First-principles data

- CsK3Ge9 (I4mm): QSGW with the vertex bandgap E_g (QSGW + vertex) 2.09 eV, vertex-corrected QSGW direct band gap 2.21 eV